Calculated properties

Q: What does PBEsol on HSE06 geometries give for Pt on Si's site next to interstitial H in diamond cubic Si (Fd-3m) (charge 0, spin 1/2, about Cs symmetry, nucleus: Si with 4 Si at 2.33 to 2.36 Å, 3.91 Å from the atom with the most spin, mean of 2 alike) (remark: the isotropic part lacks core polarization)?
A: The isotropic hyperfine constant a(²⁹Si) is -12.3 MHz and the b(²⁹Si) (A∥ = a + 2b) is -3.51 MHz.

Task: estimate the PBEsol on HSE06 geometries result for the C_i–O_i pair in 4H-carborundum (P63mc, hexagonal) (4H polytype, charge +1, spin 1/2, about Cs symmetry, nucleus: Si with 4 C at 1.86 to 1.88 Å, 2.76 Å from the atom with the most spin, mean of 2 alike) (remark: the isotropic part lacks core polarization).
Answer: isotropic hyperfine constant a(²⁹Si) -93.3 MHz and b(²⁹Si) (A∥ = a + 2b) -6.14 MHz